First-principles data

According to DFT (r2SCAN), Ir2PtTi3 in P4/mmm ((001) in-plane biaxial strain of +2.4%) has an out-of-plane strain normal to (001) of -2.900 %.
At the DFT (r2SCAN) level, CoFeGe2Sc in I-4m2 ((001) in-plane biaxial strain of -0.75%) shows an out-of-plane strain normal to (001) of 0.608 %.
At the DFT (r2SCAN) level, Ti2W in I4/mmm (-3% biaxial strain in the (001) plane) shows an out-of-plane strain normal to (001) of 3.627 %.
At the DFT (r2SCAN) level, ordered Mg0.4Zn0.6O in I4/mmm ((001) in-plane biaxial strain of +2%) shows an out-of-plane strain normal to (001) of -1.778 %.
At the DFT (r2SCAN) level, Al2AsBP2 in I-4m2 ((001) in-plane biaxial strain of -2.4%) shows an out-of-plane strain normal to (001) of 1.623 %.
At the DFT (r2SCAN) level, B3As2Sb in I-4m2 (-2% biaxial strain in the (001) plane) shows an out-of-plane strain normal to (001) of 1.003 %.
At the DFT (r2SCAN) level, CuLiNaPS4 in I-4 ((001) in-plane biaxial strain of -0.8%) shows an out-of-plane strain normal to (001) of 1.441 %.
At the DFT (r2SCAN) level, La2MgO6Si in I4/m ((001) in-plane biaxial strain of +1.2%) shows an out-of-plane strain normal to (001) of -0.811 %.